Simulation summary

[LAK] Ba3BiAsS8 (space group P3m1) (remark: doubtful: the cell and its end members may not have kept one structure): energy of mixing from Ba3As2S8 and Ba3Bi2S8 in the P-3m1 structure = 11.89 meV/atom